| formula | space group | case | method | result |
|---|---|---|---|---|
| CrSbF6 | R-3, #148 | sheared by +3% between the [1-100] and [0001] axes | HSE06 | largest spin moment on one atom 2.595 μB; energy relative to the unstrained cell 1.338 meV/atom; shear stress 0.928 GPa |
| AgCuZnGeTe4 | I-4, #82 | - | HSE06 | volume 29.1 Å³/atom |
| TaMnIrAl | F-43m | +1.5% uniaxial strain along [111], other dimensions held | HSE06 | calculated smallest direct gap 1.454 eV; energy relative to the unstrained cell 4.562 meV/atom; uniaxial stress, positive in tension 6.828 GPa |
| Ag2ZnSiSTe3 | Cm | on the lattice of Ag2CdSiSTe3 | B3LYP | calculated smallest direct gap 1.069 eV |